DFT results

Within DFT (LDA), β-Cr2N in P-31m is found to have a near-Fermi-level density of states (DOS, window half-width ≈ 0.4 eV) of 1.052 states/eV per atom. WCr$_{3}$(110) in Fm$\bar{3}$m, #225 (6.2 Å film) was studied in DFT-r2SCAN (remark: doubtful), where its near-Fermi-level density of states (DOS, window half-width ≈ 0.2 eV) equals 0.738 states/eV per atom, its DOS spin polarization near E$_{F}$ equals -11.80 % and its maximum local spin moment equals 3.131 μB. Within DFT-PBEsol, the (311) surface of VIr3 in Pm-3m (5.7 Å film) is found to have a near-Fermi-level density of states (DOS, window half-width ≈ 0.2 eV) of 1.191 states/eV per atom. ZrCoPt$_{2}$(100) in I4/mmm, #139 (3.9 Å film) was studied in AM05, where its net magnetic moment μ equals 0.38 μB/atom.